orthorhombic Cu3PdY2 in Pmc2_1 (spin-unpolarized) was studied in DFT (r2SCAN), where its V/N equals 18 Å3/atom.